Simulation summary

* RhAs2 (P21/c), (100) surface: DFT (r2SCAN) ionization energy 5.2 eV
* Ba3 H1 Nb8 O13 (Cmmm), compare: mixture: DFT (PBEsol) band gap in PBEsol 0.00 eV
* Fe1 Nb2 O6 (Pbcn): DFT (r2SCAN) shear modulus 63 GPa, Young's modulus 167 GPa
* Mo3 N3 Pd2 W2 (P3m1): DFT (r2SCAN) energy of formation -0.3 eV/atom